Mn2Ni9Ge in P4/mmm | DFT-r2SCAN | abs. cross section per particle volume (small sphere in water, 400–700 nm): 13 μm²/μm³ | abs. cross section per particle volume (small sphere in water, 700–1350 nm): 4.3 μm²/μm³
TlTaOBr2Cl2 in C2 | r2SCAN+rVV10 | shortest Ta–O bond length: 1.84 Å | shortest Ta–Cl bond length: 2.39 Å | shortest Ta–Br bond length: 2.54 Å | shortest Tl–Cl bond length: 3.27 Å
CrFeCoSi in F-43m | DFT-r2SCAN | μ_Cr: 1.75 Bohr magnetons | μ_Fe: 0.17 Bohr magnetons | μ_Co: 1.20 Bohr magnetons | μ_Si: -0.05 Bohr magnetons
YAgSn2Se4 in P2/m | r2SCAN+rVV10 | formation energy relative to the convex hull: 87 meV atom⁻¹ | crystal binding energy relative to isolated atoms: 4.02 eV per atom | crystallographic density D_x: 6.12 g cm⁻³ | formation energy with SOC: -0.860 eV per atom